We ran optB88-vdW//rev-vdW-DF2 on the elementary step NH₂* + O* → NH* + OH* on Ir(111) (remark: not checked against measurements) and found that its ΔE_r (each adsorbed species calculated separately) is 0.06 eV.
We ran r2SCAN+rVV10//rev-vdW-DF2 on the reaction cyclo[CH(SiCl)CHCHCHCH]* → cyclo[CH(Si)CHCHCHCH]* + Cl* on Ru/Si-terminated CsCl-type RuSi(110) (remark: not checked against measurements) and found that its ΔE_r (each adsorbed species calculated separately) is 0.92 eV.
We ran optB88-vdW//rev-vdW-DF2 on CNH* dissociation into NH* and C* on the Al-terminated Al₃Ta(110) surface (remark: not checked against measurements) and found that its ΔE_r (each adsorbed species calculated separately) is -0.76 eV.
We ran HSE06-D3(BJ)//r2SCAN+rVV10 on the reaction O-H* + CoCp(CO)2 → O-Co(CO)2* + CpH (CoCp(CO)2 = dicarbonyl(cyclopentadienyl)cobalt) on Cu₂O(100) surface bearing 5.6 bridging OH groups per nm², representing the native oxide of copper (1.43 nm² cell) (remark: not checked against measurements) and found that its reaction energy from the separated reactants to the adsorbed products is 0.71 eV and its overall reaction energy, separated reactants to separated products (annealed surface) is 1.08 eV.
When the reaction AlH(CH₃)₂* + RhCl(PF₃)₂* → AlH(CH₃)₂Cl* + Rh(PF₃)₂* on the Al/Rh-terminated RhAl(110) surface is calculated with RPBE//rev-vdW-DF2 (remark: this method puts whole depositions too far uphill; a bond is so stretched that an adsorbate may be little more than its pieces), the ΔE_r (each adsorbed species calculated separately) is -0.82 eV.
When the etch step *ReF + *F → ReF2(g) (the Re is an adatom, and takes F from the terrace) on F-covered Re(0001) (1.0 F atoms per nm² on the terrace) (1.05 nm² cell) is calculated with RPBE//r2SCAN+rVV10 (remark: not checked against measurements), the reaction energy excluding product desorption is -0.22 eV.
We ran optB88-vdW//rev-vdW-DF2 on the reaction Al(Me-amd)(CH3)2* → Al(CH3)2* + Me-amd* on Al-terminated θ-CuAl2(001) (Me-amd: N,N'-dimethylacetamidinate) (remark: this method puts whole depositions too far uphill) and found that its ΔE_r (each adsorbed species calculated separately) is 0.46 eV.
We ran rev-vdW-DF2 on Al(CH₃)₂* + WCl₅* → Al(CH₃)₂Cl* + WCl₄* on W(110) (remark: this method puts whole depositions too far uphill) and found that its ΔE_r (each adsorbed species calculated separately) is -0.53 eV.
We ran rev-vdW-DF2//r2SCAN+rVV10 on the reaction MoO2Cl2 → MoO2Cl2* (between the inhibitors) at a full inhibitor layer of butylamine (bound by BuNH2 → C4H10N* + ½ H2; 5.9 per nm²) on bare molybdenum(110) (1.54 nm² cell) (remark: not checked against measurements; the inhibitors move aside, over an unknown barrier) and found that its reaction energy from the separated reactants to the adsorbed products is -2.25 eV.
When the reaction B2H6 → B2H5* + H* (in which further bonds part too, opening one of the surface's Si-O bonds) on dried a-SiO₂ substrate with strained Si exposed at the surface and free OH at 1.4 groups/nm² (1.45 nm² cell) is calculated with r2SCAN+rVV10 (remark: not checked against measurements; one patch of a glass that a learned potential made; other bonds change too; the slab has a lower form), the reaction energy from the separated reactants to the adsorbed products is -1.64 eV.
When the elementary step CH₂CCHCH* + O* → CHCHCCH* + OH* on Ru(101̄5) is calculated with optB88-vdW//rev-vdW-DF2 (remark: not checked against measurements), the ΔE_r (each adsorbed species calculated separately) is 0.18 eV.
We ran r2SCAN+rVV10 on the reaction Si-H* + B2H6 → Si-B2H5* + H2 on Si(100)-(2×1):H with one H per dimer atom (1.18 nm² cell) (remark: not checked against measurements; other bonds change too; the gaseous product is hardly bound there) and found that its reaction energy from the separated reactants to the adsorbed products is 1.08 eV.
When the reaction Si-CH3 + NH3 → Si-NH2 + CH4 of one molecule with one Si-CH3 bond in organosilicate glass (SiCOH) with CH3/Si = 2/3 (Si₂₇C₁₈O₄₅H₅₄ model) (at one 1.83 Å bond picked for a low transition state, with the attacked Si bonded to 3 O and 1 C, and the leaving C to 3 H and 1 Si at angles of 110°, 110° and 113° to the bond) is calculated with r2SCAN+rVV10 (remark: this method missed its lab check on reaction energies; the glass is a bond-switching model), the reaction energy ΔE (from the isolated molecule and bare glass, byproduct released as gas, negative if favorable) is -0.72 eV.
We ran r2SCAN+rVV10//rev-vdW-DF2 on the elementary step Nb(CH₃)Cl₂* + * → NbCl₂* + CH₃* on Si-terminated NbSi₂(101̄2) (remark: this method puts whole depositions too far uphill; the surface itself rearranges) and found that its ΔE_r (each adsorbed species calculated separately) is -0.35 eV.
We ran r2SCAN+rVV10 on the reaction Si-CH3 + CH3OH → Si-OCH3 + CH4 of one molecule with one Si-CH3 bond in a-SiCN:H (39 at.% H, Si₃₆N₂₂C₂₈H₅₄) (at one 1.86 Å bond picked as typical, with the attacked Si bonded to 3 N and 1 C, and the leaving C to 3 H and 1 Si at angles of 109°, 112° and 113° to the bond) (remark: this method missed its lab check on reaction energies; the glass is a bond-switching model) and found that its reaction energy ΔE (from the isolated molecule and bare glass, byproduct released as gas, negative if favorable) is -1.37 eV.
When the reaction O-[C3H9Si]* + Ru(EtCp)2 → O-Ru(EtCp)* + [C3H9Si]EtCp (Ru(EtCp)2 = bis(ethylcyclopentadienyl)ruthenium) at a full inhibitor layer of (dimethylamino)trimethylsilane (bound by SiMe3(NMe2) + H* → SiC3H9* + C2H7N; 3.4 per nm²) on a-TiO₂ slab with 4.1 surface OH per nm² (1.46 nm² cell) is calculated with HSE06-D3(BJ)//r2SCAN+rVV10 (remark: not checked against measurements; one patch of a glass that a learned potential made), the reaction energy from the separated reactants to the adsorbed products is 2.81 eV and the net reaction energy with reactants and products at infinite separation is 3.69 eV.
When the reaction Ti(CH3CH(CH3)O)4(NH)* → Ti(CH3CH(CH3)OH)(CH3CH(CH3)O)3N* on N/Ti-terminated TiN(100) is calculated with optB88-vdW//rev-vdW-DF2 (remark: this method puts whole depositions too far uphill), the ΔE_r (each adsorbed species calculated separately) is 1.17 eV.
We ran r2SCAN+rVV10 on the reaction nPrCOOH → C4H7O2* + H* (by O-H scission, opening one of the surface's Si-N bonds; nPrCOOH = butanoic acid) on NH₂/NH-terminated amorphous Si₃N₄ (4.3 NH₂/nm², 4.3 NH/nm²) (1.16 nm² cell) (remark: not checked against measurements; its edge-sharing tetrahedra may be unusually reactive; one patch of a glass that a learned potential made; the slab has a lower form) and found that its reaction energy from the separated reactants to the adsorbed products is -1.18 eV.
When the reaction O-H* + Hf(OtBu)4 → O-Hf(OtBu)3* + tBuOH (Hf(OtBu)4 = tetrakis(tert-butoxo)hafnium) on amorphous MoO₃ with an OH density of 4.1 nm⁻², as a model of native Mo oxide (1.46 nm² cell) is calculated with HSE06-D3(BJ)//r2SCAN+rVV10 (remark: not checked against measurements; one patch of a glass that a learned potential made), the reaction energy from the separated reactants to the adsorbed products is -1.89 eV.
We ran rev-vdW-DF2//r2SCAN+rVV10 on the etch step (*NH)2(*O)Si(OH) + HF(g) → (*NH)2(*O)SiF + H2O(g) (HF replacing OH) on amorphous Si2N2O with 1.7 NH2, 3.4 OH and 3.4 NH per nm² (at the Si that starts bonded to O at 1.62, O at 1.66, N at 1.70 and N at 1.73 Å, whose 1.62 Å bond breaks, 1.18 nm² cell) (remark: not checked against measurements; its edge-sharing tetrahedra may be unusually reactive; one patch of a glass that a learned potential made; one site of one small amorphous model; the surface is metastable, as it has a lower form) and found that its reaction energy ΔE_r (free reactants → free products) is -0.25 eV, its ΔE (separated reactants → adsorbed products) is -0.65 eV and its desorption energy of the gas-phase product is 0.41 eV.
When the reaction Ni(Me-amd)* → Ni(CH3NC(CH3)NCH2)* + H* on Ni-terminated δ-Ni2Si(100) (axes b < a < c) (Me-amd: N,N'-dimethylacetamidinate) is calculated with RPBE//rev-vdW-DF2 (remark: this method puts whole depositions too far uphill), the ΔE_r (each adsorbed species calculated separately) is 0.35 eV.
When the reaction CH₂CCHCH(a) → CH₂CCHC(a) + H(a) on PtSi(011), Si termination, b < a < c axis convention is calculated with RPBE//rev-vdW-DF2 (remark: not checked against measurements), the ΔE_r (each adsorbed species calculated separately) is 1.23 eV.
We ran RPBE//rev-vdW-DF2 on the reaction (Cp)* + O* → cyclo[CCHCHCHCH]* + OH* on Rh(211) (remark: not checked against measurements) and found that its ΔE_r (each adsorbed species calculated separately) is 0.39 eV.
We ran r2SCAN+rVV10//rev-vdW-DF2 on the reaction Al(Cp)* → Al* + (Cp)* on Al/Ni-terminated NiAl(110) (remark: this method puts whole depositions too far uphill) and found that its ΔE_r (each adsorbed species calculated separately) is 1.30 eV.
When the reaction Ni(tmeda)Cl2* + H* → Ni(tmeda)Cl* + HCl* on Si-terminated NiSi2(111) (tmeda: tetramethylethylenediamine) is calculated with RPBE//rev-vdW-DF2 (remark: this method puts whole depositions too far uphill), the ΔE_r (each adsorbed species calculated separately) is -0.17 eV.
We ran RPBE//rev-vdW-DF2 on HCHO_ads → CH₂_ads + O_ads on silicon-terminated Mo₃Si(110) (remark: not checked against measurements) and found that its ΔE_r (each adsorbed species calculated separately) is -0.68 eV.
When the reaction RuCpEt(CO)2 → Ru(C5H5)(CO)2* + Et* (RuCpEt(CO)2 = dicarbonyl(cyclopentadienyl)(ethyl)ruthenium) on W native oxide, modeled as a-WO₃ with 4.1 OH/nm² (1.46 nm² cell) is calculated with rev-vdW-DF2//r2SCAN+rVV10 (remark: not checked against measurements; one patch of a glass that a learned potential made), the reaction energy from the separated reactants to the adsorbed products is 0.20 eV.
We ran optB88-vdW//r2SCAN+rVV10 on the reaction Ru(tmm)(CO)3 → Ru(tmm)(CO)2* + CO* (Ru(tmm)(CO)3 = tricarbonyl(trimethylenemethane)ruthenium) at a full inhibitor layer of pivalic acid (bound by tBuCOOH → C5H9O2* + ½ H2; 3.4 per nm²), less one molecule per cell, on bare copper(111) (1.48 nm² cell) (remark: not checked against measurements; the inhibitors move aside, over an unknown barrier) and found that its reaction energy from the separated reactants to the adsorbed products is -0.77 eV.
When the etch step *Al + *NH2 + HF(g) → *Al-F + NH3(g) (HF turning NH2 into NH3) on AlN(0001), with NH2 on three in four of the top Al atoms and NH3 on the rest (1.00 nm² cell) is calculated with RPBE//r2SCAN+rVV10 (remark: not checked against measurements; the polar slab has an unscreened field), the reaction energy ΔE_r (free reactants → free products) is -1.89 eV, the ΔE_rxn (separated reactants → separated products, best site found) is -1.95 eV and the ΔE (separated reactants → adsorbed products) is 0.40 eV.
We ran rev-vdW-DF2//r2SCAN+rVV10 on the reaction O-H* + Hf(MeCp)2Me(OMe) → O-Hf(MeCp)2Me* + MeOH (Hf(MeCp)2Me(OMe) = methoxo(methyl)bis(methylcyclopentadienyl)hafnium) on hydroxylated monoclinic ZrO₂(1̄11) facet bearing 4.5 bridging OH groups per square nanometer (1.33 nm² cell) (remark: not checked against measurements) and found that its reaction energy from the separated reactants to the adsorbed products is -1.40 eV, its net reaction energy with reactants and products at infinite separation is -0.71 eV and its desorption energy of the gaseous by-product is 0.69 eV.
We ran r2SCAN on r2SCAN+rVV10 geometries on the reaction Si-O + H2O → Si-OH + H-O of one molecule with one Si-O bond in methylated silica glass (SiCOH) with three Si atoms per methyl group (simulation cell Si₃₀C₁₀O₅₅H₃₀) (at one 1.6 Å bond picked as typical, with the attacked Si bonded to 4 O, and the leaving O to 2 Si at an angle of 164° to the bond) (remark: the same calculation in r2SCAN+rVV10 missed its lab check on reaction energies; the glass is a bond-switching model) and found that its energy of reaction from the separated gas molecule and glass, negative when energetically favored is 0.54 eV.
We ran RPBE//rev-vdW-DF2 on the reaction Mo((CH3)3CNH)((CH3)3CN)(NH2)* → Mo((CH3)3CNH)((CH3)3CN)(NH)* + H* on Mo/N-terminated β-Mo2N(001) (remark: this method puts whole depositions too far uphill; the program warned about an electronic state) and found that its ΔE_r (each adsorbed species calculated separately) is -0.22 eV.